HfCo2Ga in Fm-3m
functional: BEEF-vdW
magnetic moment: 0.25 μB per atom
lab value: saturation moment per atom 0.135 μB (at 4.2 or 5 K)

tetragonal Ta2Si in I4/mcm, +1.2% uniaxial strain parallel to [100]
functional: DFT (PBEsol)
volume: 15.9 Å³ per atom

ZrMo2SiC4 in P3m1
functional: DFT (LDA)
remark: doubtful: it includes the strain energy of another functional's geometry
formation energy: 0.14 eV per atom

orthorhombic Nb3Mo3Al2 in Pmm2
functional: DFT (PBEsol)
volume: 15.9 Å³ per atom

tetragonal MnFeZnAl3 in I4/mmm
functional: DFT (PBEsol)
lowest optical phonon at the zone centre (negative if imaginary): 91.21 cm⁻¹

cubic V6AlZn in Pm-3
functional: OFR2
remark: doubtful: it includes the strain energy of another functional's geometry
formation energy: -0.06 eV per atom

tetragonal Ba2HfS2Se2 in I4/mmm, (001) plane strained biaxially by -1.2%
functional: hybrid DFT (HSE06)
calculated band gap: 1.39 eV

tetragonal BeMgSi2As4 in I-42m, in the unit cell of BeMgGe2As4
functional: DFT (r2SCAN)
remark: without LO-TO splitting
highest zone-center phonon: 474 cm⁻¹